low-density a-InGaZnO4 (ρ = 4.75 g/cm³), In atom (neighbours O at 2.09, 2.14 and 2.31 Å; nearest metal Ga at 3.15 Å; 3.17 Å from the defect) with the most spin in its sphere at an O vacancy holding one H (charge 0; as H on metal; the missing O was bonded to 2 In and 1 Ga; nearest metals Ga at 1.6 Å, In at 2.3 Å, In at 3.2 Å, Ga at 3.3 Å and In at 3.6 Å) by r2SCAN meta-GGA (remark: not checked against measurements; a learned potential made the glass; this method's Ga and In couplings were 30 to 70% too small in two measured radicals; the isotropic part lacks core polarization; this form is never the stable one in HSE06) => ¹¹⁵In isotropic hyperfine coupling constant 7816 MHz, principal value of A(¹¹⁵In) with the smallest magnitude 7747 MHz, second-strongest principal hyperfine coupling to the indium-115 nucleus 7751 MHz, ¹¹⁵In hyperfine coupling tensor principal component (largest in magnitude) 7950 MHz
amorphous In-Ga-Zn-O (In:Ga:Zn = 5:1:6), In atom (neighbours O at 2.16, 2.17, 2.18, 2.20 and 2.31 Å; nearest metal Ga at 2.97 Å; 2.13 Å from the defect) at an O vacancy (charge +1; the missing O was bonded to 1 In, 1 Ga and 2 Zn; nearest metals Ga at 1.6 Å, In at 2.1 Å, Zn at 2.2 Å, Zn at 2.9 Å and Zn at 2.9 Å) by LAK on r2SCAN geometries (remark: not checked against measurements; a learned potential made the glass; it may ionize in a larger cell; the isotropic part lacks core polarization; this form is never the stable one in HSE06) => ¹¹⁵In isotropic hyperfine coupling constant 1269 MHz, principal value of A(¹¹⁵In) with the smallest magnitude 1212 MHz, second-strongest principal hyperfine coupling to the indium-115 nucleus 1212 MHz, ¹¹⁵In hyperfine coupling tensor principal component (largest in magnitude) 1384 MHz